Calculated properties

## amorphous Ga-Zn oxide (Ga:Zn = 1:5), Zn atom (bonded to 4 O at 1.94 to 2.05 Å) (the higher in coupling of 2 such), defect-free, quenched sample 6
r2SCAN results
remark: such values missed their lab check; a learned potential made the glass; the sign means little, as η is near 1
⁶⁷Zn quadrupole coupling constant (C_Q): 21.5 MHz
asymmetry parameter of the nuclear quadrupole interaction: 0.90

## a-InGaZnO (In:Ga:Zn = 2:1:3), Zn atom (bonded to 4 O; to 5 O without the defect; 2.43 Å from the defect) at an O vacancy holding one H (charge -1; as H on metal; the missing O was bonded to 1 In and 3 Zn; nearest metals Zn at 2.0 Å, Zn at 2.2 Å, In at 2.2 Å, Zn at 2.4 Å and Zn at 3.2 Å)
LAK on r²SCAN geometries results
remark: such values missed their lab check; a learned potential made the glass; it may ionize in a larger cell; metals trap two of the electrons, and in HSE06 such forms are almost never as stable as charge +1
⁶⁷Zn quadrupole coupling constant (C_Q): 45.3 MHz

## a-InGaZnO (In:Ga:Zn = 1:1:4), Zn atom (bonded to 3 O and 1 H; to 4 O without the defect; 1.80 Å from the defect) at an O vacancy holding one H (charge -1; as H on metal; the missing O was bonded to 1 In, 1 Ga and 2 Zn; nearest metals Ga at 1.9 Å, Zn at 2.1 Å, In at 2.4 Å, Zn at 2.6 Å and In at 3.3 Å)
HSE06 on r²SCAN geometries results
remark: such values missed their lab check; a learned potential made the glass; it may ionize in a larger cell; metals trap two of the electrons, and in HSE06 such forms are almost never as stable as charge +1
⁶⁷Zn quadrupole coupling constant (C_Q): -25.0 MHz

## amorphous Ga-Zn oxide (Ga:Zn = 1:2), Zn atom (bonded to 4 O; 3.30 Å from the defect) at interstitial H (charge -1; as a hydroxyl; nearest metals Ga at 2.4 Å, Ga at 2.5 Å, Zn at 2.8 Å, Ga at 2.8 Å and Zn at 3.3 Å)
LAK on r²SCAN geometries results
remark: such values missed their lab check; a learned potential made the glass; it may ionize in a larger cell; metals trap two of the electrons, and in HSE06 such forms are almost never as stable as charge +1; includes a lasting rearrangement of the glass
⁶⁷Zn quadrupole coupling constant (C_Q): 23.6 MHz

## amorphous ternary oxide containing gallium and zinc in a mole ratio of 2 to 1, Zn atom (bonded to 4 O and 1 H; to 5 O without the defect; 1.92 Å from the defect) at an O vacancy holding one H (charge +1; as H on metal; the missing O was bonded to 2 Ga and 1 Zn; nearest metals Ga at 1.7 Å, Zn at 2.0 Å, Ga at 2.5 Å, Zn at 2.9 Å and Ga at 3.1 Å)
HSE06 on r²SCAN geometries results
remark: such values missed their lab check; a learned potential made the glass; includes a lasting rearrangement of the glass
⁶⁷Zn quadrupole coupling constant (C_Q): 22.1 MHz

## amorphous Ga-Zn oxide (Ga:Zn = 1:1), Zn atom (bonded to 4 O at 1.93 to 2.07 Å), defect-free, quenched sample 8
HSE06 on r²SCAN geometries results
remark: such values missed their lab check; a learned potential made the glass
⁶⁷Zn quadrupole coupling constant (C_Q): 15.6 MHz

## amorphous In-Zn oxide (In:Zn = 1:2), Zn atom (bonded to 4 O at 1.87 to 2.09 Å), defect-free, quenched sample 6
HSE06 on r²SCAN geometries results
remark: such values missed their lab check; a learned potential made the glass
⁶⁷Zn quadrupole coupling constant (C_Q): 27.3 MHz

## amorphous In-Ga-Zn oxide (In:Ga:Zn = 1:2:1), Zn atom (bonded to 4 O; 3.77 Å from the defect) at interstitial H (charge -1; as H on metal; nearest metals In at 1.7 Å, Ga at 1.8 Å, Ga at 2.5 Å, Zn at 3.1 Å and Ga at 3.4 Å)
r2SCAN results
remark: such values missed their lab check; a learned potential made the glass; usually not the lowest form at this charge; includes a lasting rearrangement of the glass
⁶⁷Zn quadrupole coupling constant (C_Q): 25.2 MHz
asymmetry parameter of the nuclear quadrupole interaction: 0.58

## amorphous In-Zn oxide (In:Zn = 1:5), Zn atom (bonded to 4 O; 3.94 Å from the defect) at an O vacancy holding two H (charge +2; as one H on metal and a hydroxyl; the missing O was bonded to 4 Zn; nearest metals Zn at 1.9 Å, Zn at 2.0 Å, Zn at 2.2 Å, Zn at 2.4 Å and Zn at 2.7 Å)
LAK on r²SCAN geometries results
remark: such values missed their lab check; a learned potential made the glass; the sign means little, as η is near 1
⁶⁷Zn quadrupole coupling constant (C_Q): 20.6 MHz

## amorphous In-Zn oxide (In:Zn = 1:3), Zn atom (bonded to 4 O at 2.01 to 2.11 Å), defect-free, quenched sample 5
HSE06 on r²SCAN geometries results
remark: such values missed their lab check; a learned potential made the glass
⁶⁷Zn quadrupole coupling constant (C_Q): -11.8 MHz

## low-density non-crystalline InGaZnO₄ (mass density 5.24 g/cm³), Zn atom (bonded to 4 O and 1 H; to 4 O without the defect; 1.77 Å from the defect) at an O vacancy with one H 2.6 Å away (charge -1; as H on metal; the missing O was bonded to 2 In and 2 Zn; the metals nearest to the vacant site are In at 1.6 Å, In at 2.0 Å, Zn at 2.2 Å, Zn at 2.3 Å and Ga at 3.4 Å)
r2SCAN results
remark: such values missed their lab check; a learned potential made the glass; metals trap two of the electrons, and in HSE06 such forms are almost never as stable as charge +1
⁶⁷Zn quadrupole coupling constant (C_Q): 31.1 MHz
asymmetry parameter of the nuclear quadrupole interaction: 0.87

## amorphous ternary oxide containing indium and zinc in a mole ratio of 1 to 1, Zn atom (bonded to 4 O at 1.90 to 2.00 Å), defect-free, quenched sample 6
r2SCAN results
remark: such values missed their lab check; a learned potential made the glass
⁶⁷Zn quadrupole coupling constant (C_Q): 17.5 MHz
asymmetry parameter of the nuclear quadrupole interaction: 0.17

## amorphous In-Ga-Zn oxide (In:Ga:Zn = 3:1:1), Zn atom (neighbours O at 1.85, 1.86, 2.06 and 2.41 Å; nearest metal In at 2.87 Å; 2.63 Å from the defect) at an O vacancy (charge +2; the missing O was bonded to 2 In and 2 Zn; nearest metals Zn at 2.2 Å, In at 2.5 Å, Zn at 2.6 Å, In at 2.7 Å and Zn at 3.6 Å)
LAK on r²SCAN geometries results
remark: such values missed their lab check; a learned potential made the glass; the sign means little, as η is near 1
⁶⁷Zn quadrupole coupling constant (C_Q): -45.4 MHz
asymmetry parameter of the nuclear quadrupole interaction: 0.99

## amorphous Ga-Zn oxide (Ga:Zn = 5:1), Zn atom (bonded to 4 O; to 5 O without the defect; 3.71 Å from the defect) at an O vacancy holding one H (charge +1; as H on metal; the missing O was bonded to 3 Ga; nearest metals Ga at 1.6 Å, Ga at 2.0 Å, Ga at 3.0 Å, Ga at 3.1 Å and Zn at 3.3 Å)
LAK on r²SCAN geometries results
remark: such values missed their lab check; a learned potential made the glass; includes a lasting rearrangement of the glass
⁶⁷Zn quadrupole coupling constant (C_Q): -14.6 MHz

## amorphous In-Ga-Zn oxide (In:Ga:Zn = 5:1:6), Zn atom (neighbours O at 1.84, 1.88 and 1.89 Å; nearest metal Zn at 2.94 Å; 2.34 Å from the defect) at an O vacancy (charge +2; the missing O was bonded to 1 In and 3 Zn; nearest metals Zn at 2.2 Å, In at 2.3 Å, Zn at 2.3 Å, Zn at 2.9 Å and Zn at 3.7 Å)
LAK on r²SCAN geometries results
remark: such values missed their lab check; a learned potential made the glass; includes a lasting rearrangement of the glass
⁶⁷Zn quadrupole coupling constant (C_Q): 57.8 MHz
asymmetry parameter of the nuclear quadrupole interaction: 0.06

## a-InGaZnO (In:Ga:Zn = 2:1:2), Zn atom (bonded to 4 O at 1.91 to 2.02 Å), defect-free, quenched sample 7
r2SCAN results
remark: such values missed their lab check; a learned potential made the glass
⁶⁷Zn quadrupole coupling constant (C_Q): -22.3 MHz
asymmetry parameter of the nuclear quadrupole interaction: 0.58